Calculations on Ca incorporated on the Mo sublattice in hexagonal MoTe2 with r²SCAN+rVV10 yield a Q_Bader(Ca), q = -2 of 1.27 e.